DFT results

[DFT-LDA] MoW₃Se₂Te₆, free-standing 2D crystal: enthalpy of mixing from the two-dimensional end members W₂SeTe₃ and Mo₂SeTe₃ of the same structure type = 1.771 meV per atom